Computed values

Within rev-vdW-DF2, the reaction Ir(C2H4)2(Cp)* → Ir(C2H4)(Cp)* + C2H4* on Ir(211) (remark: it probably has a faster way to split) is found to have an Ir–C distance in the transition state, breaking bond of 2.53 Å, an imaginary frequency of the transition state (magnitude, rigid slab) of 73 1/cm, a Q_ads^TS (Bader, net) of 0.11 e and a zero-point energy correction to the forward activation energy of 0.02 eV.